initially unpassivated ruthenium (10-10) surface with nitrogen adsorbed to an areal density of 4.4 atoms/nm², 0.92 nm² slab cell by r2SCAN+rVV10 (remark: from a provisional projection; r2SCAN+rVV10's magnetism here may be an artefact) => initial-state average ICOHP of the back bonds to Ru left unbroken, for surface Ru that gains 1 added N neighbours -1.61 eV, post-modification mean ICOHP of surviving Ru-Ru back bonds at surface Ru bonded to 1 added N -1.43 eV